Simulation summary

Formula & Space group & Functional & Number of electrons in occupied 4d states per Rh atom & Band center ε_4d − E$_{F}$ of occupied Rh states [eV] \\
\hline
Rh$_{2}$Mg$_{5}$Ca & Immm, No. 71 & r2SCAN meta-GGA & 9.1 & -2.04 \\